Calculated properties

triclinic NiTeSe4 [No. 2] by rVV10 => computed band gap 0.00 eV
trigonal barium disilicide, under 1 GPa by DFT-PBEsol => computed band gap 0.00 eV [expt.: BaSi2 (orthorhombic BaSi2 type, Pnma) at ambient pressure: band gap = 1.3 eV (300 K, indirect)]